With r²SCAN, we obtain for Sb_{Mg} in MgV2O4 in Imma (1 in every 4 substituted) a DOS near EF (about ±0.4 eV) of 0.301 states/eV per atom, a spin polarization near the Fermi level of 99.76 %, a total spin moment per cell of 17 μ_B and a largest local magnetic moment (spin contribution) of 1.908 μ_B.
With r²SCAN, we obtain for RuIrCo3 in Imm2 a calculated energy gap of 0.0 eV.
Calculations on Ta_{Sc} in Sc2CrPt9 in P4/mmm (1 in every 4 substituted) with GGA-PBEsol yield a DOS near EF (about ±0.4 eV) of 0.745 states/eV per atom, a spin polarization near the Fermi level of 40.67 %, a total spin moment per cell of 5.329 μ_B and a largest local magnetic moment (spin contribution) of 2.911 μ_B.
With r²SCAN, we obtain for Se substituting for P (9-fold site) in YbRh6P4 in P3 (1 in 12) a lattice parameter along the a axis of 7.016 Å, a lattice constant c of 3.725 Å, an avg. dopant–NN distance (9 neighbors) of 2.530 Å and a change in average atomic volume of 1.780 %.
Calculations on Cs3TaPo4 in I-43m with MS0 yield a mean atomic volume of 52 Å^3/atom.
With GGA-PBEsol, we obtain for a neutral La-on-Ag antisite (4-fold site) in La2Ag3Zn4In in P-4m2 (30-atom cell, from the pure elements) an energy of formation of 0.8 eV.
With DFT-LDA, we obtain for Ir4P3N5 in P1 a mean atomic volume of 11 Å^3/atom.
With r²SCAN, we obtain for Ba4Bi2S in C2/m a calculated minimum vertical band gap of 0.674 eV.
With mTASK, we obtain for a sheet of InSbSe in Cm (1-layer slab) a calculated energy gap of 2.4 eV.
Calculations on MnPtFe10 in P1 with GGA-PBEsol (remark: doubtful) yield a ρ of 10.64 g/cm3, a nearest-neighbor distance averaged over all atoms of 2.388 Å, a lattice parameter along the a axis of 4.648 Å, a unit cell dimension b of 4.998 Å, a lattice constant c of 6.294 Å and a Mn–neighbour distance averaged over the 12 closest atoms of 2.468 Å.
Calculations on the (110) face of Gd3CuO6 in P-1 (5.9 Å thick) with HISS (remark: doubtful: the cells may differ in a second way, such as a distortion that only some of them made, so their differences needn't come from the stated change) yield a calculated energy gap of 2.9 eV.
With r²SCAN+rVV10, we obtain for neutral V_{In} (site 2 of 3) in In3GaAl3N7 in R3m (42-atom simulation cell) a total spin moment per cell of 3 μ_B and a largest local magnetic moment (spin contribution) of 0.658 μ_B.
Calculations on La2Pt4AlSi3 in C222 with r²SCAN yield a lattice parameter along the a axis of 6.072 Å, a unit cell dimension b of 6.074 Å and a lattice constant c of 10.05 Å.
Calculations on Rb8K4As3P in Imm2 with HSE yield a calculated energy gap of 0.5 eV.
With DFT-LDA, we obtain for the (11-20) face of InAl3As3Sb in P3m1 (10.4 Å thick) (remark: doubtful: it includes the strain energy of another functional's geometry) a γ_surf of 0.7 J m-2.
With HISS, we obtain for ZrCu2Sn in P63/mmc a DOS near EF (about ±0.4 eV) of 0.171 states/eV per atom.